First-principles data

TASK run on P on Si's site with added H near the interface of nitrided SiO2 on the polar faces of 4H-SiC, 5.8 Å into the 4H-SiC from interface 1, the Si face, (0001), of 4H-SiC against nitrided SiO2 (remark: one site in one model; the passivant doesn't stay bonded at the defect; the same calculation in HSE06 missed its lab check) finished: transition level above valence band of 4H-SiC (+2/0) = 1.06 eV